Calculated properties

- Co4Al3Si (P4/mmm): DFT (r2SCAN) states at the Fermi level per eV per atom of its element (Co 3d) 0.40, states at the Fermi level per eV per atom of its element (Al 3p) 0.12, states at the Fermi level per eV per atom of its element (Si 3p) 0.13
- Ge$_{2}$IrSr$_{2}$ (C2/m, monoclinic): DFT (r2SCAN) states at the Fermi level 0.51 per eV per atom
- TlBaIO6 (P-31c): r²SCAN shifted to the HSE06 gap onset of direct absorption at 1 per μm 4.06 eV, theoretical onset above band gap 0.79 eV, onset of direct absorption at 10 per μm 4.64 eV, direct absorption at 589 nm 0.00 per μm, efficiency of an ideal solar cell 0.5 μm thick by direct absorption 0.4 %
- Ir$_{5}$La$_{2}$Ni$_{5}$ (Pmmm, orthorhombic): DFT (r2SCAN) unscreened plasma energy of free electrons 3.75 eV, least unscreened plasma energy over polarisations 3.33 eV, lowest plasmon 13.46 eV, plasmonic quality −ε1/ε2 at 633 nm 0.32, sunlight absorbed by an opaque piece 32 %, daylight through a 10 nm film 16 %
- BaGeLiNaS$_{4}$ (I$\bar{4}$, tetragonal): DFT (r2SCAN) mean electron effective mass 0.54 electron masses
- Ag$_{6}$Ca$_{12}$Sr (Im$\bar{3}$, cubic): DFT (r2SCAN) field gradient's asymmetry (Ag) 0.08
- CsLiO$_{3}$Ti (Cmcm, orthorhombic): hybrid DFT (HSE06) theoretical least direct gap 5.18 eV, theoretical band gap with spin-orbit coupling 5.06 eV
- CoNaNbSe$_{3}$ (P2$_{1}$/m, monoclinic): DFT (r2SCAN) formation energy -0.9 eV per atom